Calculated properties

We ran PBEsol on Fe4CoNiSn6 (Immm) and found that its energy of mixing from Fe2CoSn3 and Fe2NiSn3 in the Cmmm structure is -3.281 meV/atom, its Poisson's ratio (Hill average) is 0.276, its longitudinal speed of sound in a polycrystal is 5.137 km/s, its transverse speed of sound in a polycrystal is 2.856 km/s and its elastic Debye temperature is 369.7 K.